Calculated properties

1. K4ZnP2 (R-3m), -0.5% biaxial strain in the (0001) plane: GGA-PBEsol ε_zz (z normal to the (0001) plane) 0.177 %
2. InGa₃Te₂Se₂ (No. 156), (0001) plane strained biaxially by -2.4%: PBE+D3(BJ) ε_zz (z normal to the (0001) plane) 1.308 %